Task: estimate the r2SCAN meta-GGA result for a (001) slab of ScAlGe (space group Cmcm) (terminated by ScGe over Al and, on the other side, terminated by Al over ScGe).
Answer: mean surface energy 1.23 J/m² and mean tensile surface stress averaged over directions 1.8 N/m